First-principles data

According to DFT-HSE06, an adatom of Ni on free-standing monolayer GaSe (remark: the same atoms are lower as another defect; such sites, shapes and spins missed their lab check) has a height of the Ni atom above the outermost atomic plane (q = 0) of 0.62 Å, a Bader charge on Ni (q = 0) of 0.08 e, a N_↑ − N_↓ (q = -1) of 1 Bohr magnetons, a d_min(Ni–Se) in charge state -1 of 2.36 Å, a Bader charge on Ni (q = -1) of 0.37 e and a N_↑ − N_↓ (q = -2) of 0.0 Bohr magnetons.